First-principles data

Q: What does r2SCAN+rVV10 give for the etch step (*O)SiF3 + H2O(g) → *OH + SiF3(OH)(g) (H2O breaking the last Si-O back bond) on α-cristobalite SiO₂(101) surface with 4.9 single silanols/nm² (periodic slab with a lateral area of 1.63 nm²)?
A: The Si-O distance at the transition state (a bond that the reaction forms) is 1.73 Å, the O-H distance at the transition state (a bond that the reaction forms) is 1.18 Å, the oxygen–hydrogen separation in the transition state for the bond that breaks is 1.25 Å, the silicon–oxygen separation in the transition state for the bond that breaks is 1.91 Å and the lower bound on the magnitude of the TS imaginary frequency is 892 cm-1.